DFT results

MoO2Sn [P2/c, #13] (absolute temperature 600 K) was studied in r2SCAN+U+rVV10 (remark: metallic, and in good metals electrons carry most of the heat; the lattice part leaves out scattering by electrons, so may be too high), where its lattice thermal conductivity within one 100 nm grain (a) equals 1.9 W/(m K), its lattice thermal conductivity within one 100 nm grain (b) equals 3.1 W/(m K) and its lattice thermal conductivity within one 100 nm grain (c) equals 3.4 W/(m K).
LiNaNb2Se4 [P-3m1, #164] (absolute temperature 600 K) was studied in r²SCAN, where its frequency below which heat is carried in 100 nm grains (50%) equals 98 cm-1 and its frequency below which heat is carried in 100 nm grains (90%) equals 138 cm-1.
CrLaO8P2 [P-3, #147] was studied in HSE06, where its electronic permittivity equals 3.31, its refractive index equals 1.82, its birefringence equals 0.014, its reflectance below the gap equals 0.085 and its electronic polarisability equals 14.9 Å³ per formula unit.
B2GeO8Tb2 [Pbcn, #60] (absolute temperature 600 K) was studied in r²SCAN, where its lattice thermal conductivity equals 3.3 W/(m K), its isotopically pure lattice thermal conductivity equals 3.3 W/(m K), its lattice thermal conductivity in 100 nm grains equals 2.6 W/(m K), its lattice thermal diffusivity equals 0.96 mm²/s, its isochoric heat capacity equals 3.42 MJ/(m³ K) and its heat capacity weighted anharmonic linewidth percent of frequency equals 2.4.
Within r2SCAN+rVV10, C6H4KN3O3S [P2_12_12_1, #19] (remark: without LO-TO splitting) is found to have a highest zone-center phonon frequency of 3182 cm⁻¹.
Y6NiSi2S14 [P3] was studied in r²SCAN, where its isochoric specific heat at 298 K equals 0.464 J/(g K).
Within r²SCAN, Y2ZnO4 [C2/m] is found to have a strongest Raman line of 89 cm-1, a strongest Raman line percent of area of 17, a strongest Raman line efficiency of 60 ×10⁻⁹ per cm per sr, a total Raman efficiency of 350 ×10⁻⁹ per cm per sr and a mean electronic permittivity of 3.78.
TeOF2 [P21] was studied in r²SCAN, where its powder d equals 0.93 pm/V, its largest d with pump and harmonic polarised alike equals 1.58 pm/V and its Miller ratio equals 0.082 pm/V.